DFT results

crystal; space group; case; theory; remark; result; measured
Ba4BiSb; I4mm; -; PBE; -; near-Fermi-level density of states (DOS, window half-width ≈ 0.4 eV) 0.613 states/eV per atom; -
AsPS₃; P2₁/c; P_S⁰ (site 2 of 3), 40-atom cell; PBE+D3(BJ); -; "total magnetization of the cell 1 μB; maximum local spin moment 0.222 μB"; -
ordered Ge₀.₅Si₀.₅C; P3m1; -; PBEsol; -; "a 3.147 Å; lattice parameter c 5.179 Å"; -
ordered Hf₀.₇₅Zr₀.₂₅Se₀.₂₅S₁.₇₅; -; free-standing 2D crystal; PBEsol; -; E_vac − E_VBM 6.19 eV; -
ordered Cd₀.₇₅Zn₀.₂₅S; P3m1; under -2.4% of biaxial strain in the (0001) plane (on the ordered crystal's own axes); LDA (VWN); -; "calculated width of the largest electronic gap close to EF 0.979 eV; calculated occupied-unoccupied gap 0.979 eV"; -
Sn3SSeTe; P3m1; neutral Se interstitial, 24-atom cell; HSE06; -; "calculated width of the largest electronic gap close to EF 0.244 eV; calculated occupied-unoccupied gap 0.244 eV"; -
PtSSe; C2/m; free-standing 2D crystal, 3 layers; optB86b-vdW; -; electron affinity χ 4.97 eV; -
PbGeSi₁₄; P4̄2m; -; HSE06; -; "calculated width of the largest electronic gap close to EF 0.613 eV; calculated occupied-unoccupied gap 0.613 eV"; -
BaIr₂P₂; I4/mmm; V_P⁰, 25-atom cell, from the pure elements; r2SCAN; doubtful: it includes the strain energy of another functional's geometry; defect formation energy 1.94 eV; -
rock-salt TiC; Fm-3m; (001) surface, 10.7 Å film; r2SCAN; -; surface formation energy 1.79 J m-2; TiC (Fm-3m): mean surface energy = 1.19 J/m² (polycrystal)
CdBiO₂Br; P2₁/m; (010) facet, 6.3 Å film; PBE; -; electron affinity χ 2.91 eV; -
Hf₃Zr₄N₇; P1̄; -; r2SCAN; -; "a 3.215 Å; lattice parameter b 7.211 Å; lattice parameter c 7.924 Å"; -